First-principles data

Calculations on an interstitial B atom in Ti₂N (P4₂/mnm) (another low-energy configuration, substitutional B on the N sublattice with the ejected N left off-lattice, B with 6 Ti and 1 N neighbors and 0.18 Å from the closest N site of the perfect crystal) with r2SCAN yield a shortest B-Ti distance of 2.09 Å and a shortest B-N distance of 2.60 Å.